Computed values

When C6H6Cl2CuN4 (P21) is calculated with r2SCAN+rVV10, the field gradient Vzz (Cu) is -9.89 ×10²¹ V/m², the field gradient's asymmetry (Cu) is 0.08, the quadrupole coupling size (Cu) is 52.6 MHz and the highest NQR line (Cu) is 26.3 MHz.
When NiSn3F9 (Cc) is calculated with r2SCAN+U, the electron density of states mass is 3.2 m_e, the effective density of conduction states at 300 K is 1.4e+20 per cm³, the distance to the next conduction band of its spin is 2.59 eV, the hole mass is 3.3 m_e, the hole density of states mass is 4.6 m_e and the effective density of valence states at 300 K is 2.5e+20 per cm³.